When (Na, Nb) co-substituted perovskite BaTiO3 (2 Na on Ba sites and 2 Nb on Ti sites per 8 formula units) (one special quasirandom structure, relaxed to σ = 0, space group Cm, pseudocubic a ≤ b ≤ c, single-domain, T = 0 K, constant strain) is calculated with LDA (remark: the same calculation in r2SCAN+rVV10 missed its lab check; the cell is polar, so this may be a frozen ferroelectric's response), the lowest principal static dielectric constant is 45.7, the middle eigenvalue of ε_static is 105 and the static dielectric constant εs (largest principal component) is 186.